{"formula": "ordered W0.5Mo0.5", "sg": "No. 131", "xc": "r2SCAN+SOC", "calculated Eg [eV]": 0.0}
{"formula": "TiNb3Si8", "sg": "No. 8", "xc": "r2SCAN meta-GGA", "formation energy per atom [eV/atom]": -0.4}
{"formula": "Sn3InN", "sg": "No. 221", "xc": "MACE-MPA-0 (machine-learned potential)", "Voigt–Reuss–Hill shear modulus [GPa]": 2.29, "E_VRH [GPa]": 6.73, "elastic stiffness constant C11 [GPa]": 41.49, "elastic stiffness constant C12 [GPa]": 33.65, "elastic stiffness constant C44 [GPa]": 1.57, "ν (Hill average)": 0.469}
{"formula": "SrPdF6", "sg": "No. 148", "xc": "PET-MAD-S 1.6+D3(BJ) (machine-learned potential)", "elastic stiffness constant C11 [GPa]": 36.67, "elastic stiffness constant C12 [GPa]": 22.81, "elastic stiffness constant C13 [GPa]": 19.64, "elastic stiffness constant C33 [GPa]": 43.30, "elastic stiffness constant C44 [GPa]": 16.14}
{"formula": "SrCu2Te2", "sg": "No. 139", "case": "-2.4% uniaxial strain along [100]", "xc": "DFT (PBEsol)", "volume [Å³/atom]": 23}
{"formula": "Ta5Mo3", "sg": "No. 25", "xc": "PET-OMat-S (machine-learned potential)", "remark": "without LO-TO splitting", "ω_max(Γ) [1/cm]": 231}
{"formula": "Mn2Co3Al", "sg": "Cmmm", "xc": "MACE-MPA-0 (machine-learned potential)", "formation energy per atom [eV/atom]": -0.2}
{"formula": "PtSn", "sg": "No. 198", "xc": "HISS", "D(E) averaged from about 0.4 eV below to about 0.4 eV above EF [states/eV per atom]": 0.281}